Computed values

[DFT-LDA] SnSTe [P3m1, no. 156]: density of states within about 0.4 eV of the Fermi energy = 0.448 states/eV per atom